Computed values

| compound | system | functional | result |
|---|---|---|---|
| the transition state of the gas-phase silylation Ir(Me-amd)(CO)2 + Si2H6 → Ir(SiH3)(CO)2 + SiH3N(C(CH3)(NCH3))(CH3) | singlet path, step 1 of 2; Me-amd: N,N'-dimethylacetamidinate | ωB97X-D3(BJ) | imaginary frequency magnitude 207 cm-1; q_Hirshfeld (first reactant fragment) 0.15 e |
| transition state of the gas-phase protolysis Ni(CH2CHCH2)Cp + HBr → NiCpBr + CH3CHCH2 | reaction path with spin multiplicity 1 | ωB97X-D3(BJ) | imaginary frequency magnitude 388 cm-1; length of the extra nickel-hydrogen bond connecting the two reaction partners 1.82 angstrom; Ni-H MBO (additional reactant–reactant bond) 0.18; q_Hirshfeld (first reactant fragment) 0.46 e |
| oxidative addition (OA) saddle point of the gas-phase reaction NiCl2 + SiHCl3 → NiH(SiCl3)Cl2 | on the triplet potential energy surface | ωB97X-D3(BJ) | imaginary frequency magnitude 291 cm-1; q_Hirshfeld (first reactant fragment) -0.17 e; Nα − Nβ on the first reactant fragment 1.32 |
| transition state of the gas-phase protolysis Rh(C2H4)2(acac) + PH3 → Rh(C2H4)2(PH2) + Hacac | singlet path; Hacac: acetylacetone (enol), acac: acetylacetonate | ωB97X-D3(BJ) | imaginary frequency magnitude 1213 cm-1; q_Hirshfeld (first reactant fragment) -0.04 e |
| gas-phase AlH(CH3)2 + CF3 → AlH(CH2)(CH3) + CHF3 abstraction transition state | doublet-state reaction | ωB97X-D3(BJ) | imaginary frequency magnitude 1586 cm-1; q_Hirshfeld (first reactant fragment) -0.04 e; Nα − Nβ on the first reactant fragment 0.48 |
| gas-phase GaF3 + SiCl3 → GaF2 + SiCl3F abstraction transition state | doublet-state reaction | ωB97X-D3(BJ) | imaginary frequency magnitude 103 cm-1; length of the extra gallium-silicon bond connecting the two reaction partners 2.59 angstrom; Ga-Si MBO (additional reactant–reactant bond) 0.41; q_Hirshfeld (first reactant fragment) -0.16 e; Nα − Nβ on the first reactant fragment 0.43 |
| second activated complex formed as HCl splits the aluminum–oxygen bond of Al(OH)F(H2O)-OAl(OH)2(H2O) (a cluster mimicking Al2O3) in aqueous solution | 3 further explicit waters, etchant at 1 mol/L, its parts already together, a path on which the metal first binds the new group; at this point: Al-O breaks | B3LYP-D4/C-PCM | imaginary frequency magnitude 56 cm-1 |
| transition state of the gas-phase ligand exchange SnCl2 + Si(CH3)3(N(CH3)2) → Sn(N(CH3)2)Cl + SiCl(CH3)3 | reaction path with spin multiplicity 1 | ωB97X-D3(BJ) | imaginary frequency magnitude 138 cm-1; q_Hirshfeld (first reactant fragment) 0.01 e |
| transition state of the gas-phase oxidative addition WCp2 + Cl2 → WCp2Cl2 | on the triplet potential energy surface | ωB97X-D3(BJ) | imaginary frequency magnitude 24 cm-1; q_Hirshfeld (first reactant fragment) -0.05 e; Nα − Nβ on the first reactant fragment 1.99 |
| the transition state of the gas-phase protolysis Si(CH3)(N(CH3)2)(NH2)2 + NH3 → Si(N(CH3)2)(NH2)3 + CH4 | singlet path | ωB97X-D3(BJ) | imaginary frequency magnitude 1185 cm-1; length of the extra silicon-hydrogen bond connecting the two reaction partners 1.94 angstrom; Si-H MBO (additional reactant–reactant bond) 0.15; q_Hirshfeld (first reactant fragment) -0.20 e |
| activated complex in the gas-phase protolytic reaction between Al(C2H5)2(OH) and H2O that yields Al(C2H5)(OH)2 and C2H6 | reaction path with spin multiplicity 1 | ωB97X-D3(BJ) | imaginary frequency magnitude 1220 cm-1; length of the extra aluminum-hydrogen bond connecting the two reaction partners 1.79 angstrom; Al-H MBO (additional reactant–reactant bond) 0.14; q_Hirshfeld (first reactant fragment) -0.04 e |
| transition state of the gas-phase protolysis WH2Cp2 + HN(CH3)2 → WH(N(CH3)2)Cp2 + H2 | reaction path with spin multiplicity 1 | ωB97X-D3(BJ) | imaginary frequency magnitude 609 cm-1; q_Hirshfeld (first reactant fragment) -0.08 e |